crystal & symmetry & method & calculated band gap [eV] \\
\hline
Rb2CeI4Cl2 & C2/m & hybrid DFT (HSE06) & 1.8 \\